* Cu2Ag2Al3 (P1): rev-vdW-DF2 average DOS within approximately ±0.4 eV of the Fermi level 0.303 states/eV per atom
* BaRh3Ge2 (Imma), As substituting for Ge, 1 in 12: DFT-HSE06 average DOS within approximately ±0.4 eV of the Fermi level 0.289 states/eV per atom
* AlCuPt2 (#123), Ag_Al, sublattice concentration 1/8: DFT-PBEsol average DOS within approximately ±0.4 eV of the Fermi level 0.273 states/eV per atom
* GaAl5Ni4Pt2 (#107), dopants close together: DFT-HSE06 average DOS within approximately ±0.4 eV of the Fermi level 0.301 states/eV per atom
* CoHfSi (#62), Al_Co, doped with 12.5% aluminum: DFT-PBEsol average DOS within approximately ±0.4 eV of the Fermi level 0.636 states/eV per atom
* Al4AuPdY2 (#38), Vac_Y^0 (next to 10 Al, 2 Au, 3 Pd and 2 Y), 32 atoms per supercell: DFT-HSE06 average DOS within approximately ±0.4 eV of the Fermi level 0.311 states/eV per atom
* Sc3Au2Zn4 (C2/m): HISS+SOC average DOS within approximately ±0.4 eV of the Fermi level 0.351 states/eV per atom
* TiZr3SeTe7 (#156), Bi_Te (site 6 of 7), sublattice concentration 1/21: DFT-PBEsol average DOS within approximately ±0.4 eV of the Fermi level 0.489 states/eV per atom
* Pd3Se2 (#155), Se_i^0, 45 atoms per supercell: DFT-r2SCAN average DOS within approximately ±0.4 eV of the Fermi level 0.432 states/eV per atom
* Fe3Mn (#123): rev-vdW-DF2+SOC average DOS within approximately ±0.4 eV of the Fermi level 1.138 states/eV per atom, maximum local spin moment 2.233 Bohr magnetons, maximum absolute site-resolved orbital moment m_orb 0.050 Bohr magnetons
* Cu2MgBaSi2 (#164), Zn_Cu, doped with 12.5% zinc: r2SCAN+SOC average DOS within approximately ±0.4 eV of the Fermi level 0.402 states/eV per atom
* VMo7 (R-3m): DFT-PBEsol average DOS within approximately ±0.4 eV of the Fermi level 0.569 states/eV per atom
* AlRhIrMg (#216), Al_Ir^0, 32 atoms per supercell: r2SCAN-L average DOS within approximately ±0.4 eV of the Fermi level 0.229 states/eV per atom
* GaLa4Sb (#15), Vac_Ga^0, 24 atoms per supercell: HSEsol average DOS within approximately ±0.4 eV of the Fermi level 0.905 states/eV per atom
* Pt9NbZr2 (#123): v2-sregTM (remark: doubtful: the average over energy may be far from the value at the Fermi level itself, and can even change the other way) average DOS within approximately ±0.4 eV of the Fermi level 0.691 states/eV per atom
* Ta3ZrC4 (#139), Vac_C^0 (next to 5 Ta and 1 Zr), 40 atoms per supercell: DFT-r2SCAN average DOS within approximately ±0.4 eV of the Fermi level 0.289 states/eV per atom